TiV2Co6Sn3 in Immm, at 16 GPa | DFT-PBEsol | lowest zone-center optical phonon frequency (negative if imaginary) 88.14 cm^-1
TiPtAl2 in Fm-3m | DFT (LDA) | net magnetic moment μ 0.4 Bohr magnetons per atom
BaMgMoO6Sr in No. 216, pressurized to 15 GPa | DFT-r2SCAN | calculated lowest direct bandgap 2.643 eV
CaPd2Ga3 in P6/mmm | DFT-r2SCAN | density of states N(E) averaged over approximately EF ± 0.2 eV 0.450 states/eV per atom
TiCu3S4 in I-42m | DFT-PBEsol | incompressibility 92 GPa
Ga2InSi3Sr6 in No. 5 | DFT-r2SCAN | density 3.944 g/cc | average nearest-neighbour interatomic distance 2.947 Å | lattice constant a 9.823 Å | b 11.86 Å | c lattice constant 6.413 Å | interaxial angle β in the conventional cell 103.1 °
Li2MgZnSb2 in P-4m2 | DFT (LDA) | hole eff. mass (directional harmonic avg.) 0.168 mₑ
Ga4TeSeS2 in R3m | vdW-DF3-opt2 (remark: doubtful: the gap is so narrow that the bands may be inverted) | electron band mass 0.12 mₑ
Al3As2GaP2 in No. 25 | DFT-PBEsol | volume 22 Å3/atom
AlAs4In4P in No. 44, +1% uniaxial deformation along [100] | PET-OMAD-S (machine-learned potential) | lowest zone-center optical phonon frequency (negative if imaginary) 43.33 cm^-1
C2CaLa4Sn2Sr in No. 139 | vdW-DF-C09 (remark: doubtful: it includes the strain energy of another functional's geometry) | energy relative to the composition-weighted average of CaLa2CSn and SrLa2CSn in their P4/mmm forms 2.527 meV per atom
AlNi6Zr in No. 123, (110)-plane biaxial strain: -3% | MACE-MPA-0 (machine-learned potential) | volume 12 Å3/atom
Mg3Te4Zn in No. 215 | TM | calculated band gap 2.2 eV
CsNa2P in No. 166 | DFT-PBEsol | polycrystalline shear modulus in the Voigt-Reuss-Hill approximation 10.08 GPa | Young's modulus (Voigt–Reuss–Hill average) 24.45 GPa | single-crystal elastic constant C11 50.58 GPa | single-crystal elastic constant C12 12.31 GPa | single-crystal elastic constant C13 1.36 GPa
LiPd2Sc in No. 123 | SCAN (remark: doubtful: it includes the strain energy of another functional's geometry) | energy relative to the composition-weighted average of ScPd and LiPd in their Pm-3m forms -73.27 meV per atom
HfNb2Mn3 in P4/mmm | DFT-PBEsol | volume 14 Å3/atom